Simulation summary

| crystal | space group | functional | formation energy from the elements [eV per atom] |
|---|---|---|---|
| CdS2 | Pnnm, no. 58 | r2SCAN meta-GGA | -0.46 |